{"compound": "Ba2MnZrSe5", "space_group": "#36", "method": "r2SCAN+rVV10", "single-axis rms displacement u_rms (Ba, 298 K) [Å]": 0.112, "single-axis rms displacement u_rms (Mn, 298 K) [Å]": 0.124, "single-axis rms displacement u_rms (Zr, 298 K) [Å]": 0.109, "single-axis rms displacement u_rms (Se, 298 K) [Å]": 0.107}
{"compound": "AgC3O2N4H3", "space_group": "#2", "method": "r2SCAN and r2SCAN+rVV10", "ε(0)": 5.1}
{"compound": "Mg2TeS", "space_group": "#122", "method": "r2SCAN+rVV10", "largest phonon frequency in the Brillouin zone [cm⁻¹]": 386, "ωLO,max at Γ [cm⁻¹]": 386, "phonon band center [cm⁻¹]": 203, "first-moment Debye temperature [K]": 389, "largest gap in the phonon spectrum [cm⁻¹]": 16, "E_ZPE [meV/atom]": 37.7}
{"compound": "PbBi6Te10", "space_group": "#166", "system": "at 300 K", "method": "r2SCAN+rVV10", "phononic part of the thermal conductivity [W m-1 K-1]": 1.2, "lattice thermal conductivity κl in the absence of isotopic disorder [W m-1 K-1]": 1.2, "phonon thermal conductivity for a grain size of 100 nm [W m-1 K-1]": 0.97, "phonon thermal diffusivity Dph [mm²/s]": 1.0, "heat capacity at constant volume (Cv) [MJ/(m³ K)]": 1.17, "heat-capacity-weighted anharmonic linewidth-to-frequency ratio in percent": 2.4}